Computed values

| Compound | Space group | Functional | Remark | Result |
|---|---|---|---|---|
| BaHfP2 | R-3m, no. 166 | SevenNet-0 (machine-learned potential) | - | cell volume per atom 25 Å³ per atom |
| HfN4Ti2V | I4/mmm, no. 139 | DFT-LDA | not the ground state; doubtful | electronic density of states near the Fermi level (within about 0.2 eV) 0.570 states/eV per atom |